Simulation summary

| Compound | System | Method | Remark | Result |
|---|---|---|---|---|
| Co + Ta system (two neutral atoms in free space) | lowest electronic state found, spin-unrestricted | scalar-relativistic Hartree-Fock | unlike r2SCAN's | net number of unpaired electrons at 0.7 Å 2; net number of unpaired electrons at 1.3 Å 0.00; net number of unpaired electrons at 1.6 Å 0.00; net number of unpaired electrons at 1.8 Å 0.00; net number of unpaired electrons at 2 Å 0.00 |
| Pd + Pt system (two neutral atoms in free space) | lowest electronic state found, spin-unrestricted | scalar-relativistic LDA | unlike r2SCAN's | net number of unpaired electrons at 0.45 Å 2; net number of unpaired electrons at 1.3 Å 2 |
| He + Sr system (two neutral atoms in free space) | lowest electronic state found, spin-unrestricted | scalar-relativistic LDA | unlike r2SCAN's | net number of unpaired electrons at 0.1 Å 2; net number of unpaired electrons at 0.45 Å 0.00; net number of unpaired electrons at 0.5 Å 0.00 |
| K + Rb system (two neutral atoms in free space) | lowest electronic state found, spin-unrestricted | scalar-relativistic r2SCAN | - | net number of unpaired electrons at 0.25 Å 0.00; net number of unpaired electrons at 0.3 Å 0.00; net number of unpaired electrons at 0.35 Å 0.00; net number of unpaired electrons at 0.4 Å 2; net number of unpaired electrons at 0.45 Å 0.00; net number of unpaired electrons at 0.5 Å 0.00 |
| Mn + Br system (two neutral atoms in free space) | lowest electronic state found, spin-unrestricted | scalar-relativistic r2SCAN | - | net number of unpaired electrons at 0.6 Å 2; net number of unpaired electrons at 0.7 Å 2; net number of unpaired electrons at 0.8 Å 0.00; net number of unpaired electrons at 0.9 Å 2; net number of unpaired electrons at 1 Å 2; net number of unpaired electrons at 1.1 Å 4 |
| Mn + Tl system (two neutral atoms in free space) | lowest electronic state found, spin-unrestricted | scalar-relativistic Hartree-Fock | unlike r2SCAN's | net number of unpaired electrons at 1.8 Å 8; net number of unpaired electrons at 2 Å 8; net number of unpaired electrons at 2.2 Å 8 |
| V + Tc system (two neutral atoms in free space) | lowest electronic state found, spin-unrestricted | scalar-relativistic r2SCAN | - | net number of unpaired electrons at 1.6 Å 0.00 |
| Nb + Mo system (two neutral atoms in free space) | lowest electronic state found, spin-unrestricted | scalar-relativistic Hartree-Fock | unlike r2SCAN's | net number of unpaired electrons at 0.4 Å 3; net number of unpaired electrons at 0.45 Å 3; net number of unpaired electrons at 0.5 Å 3 |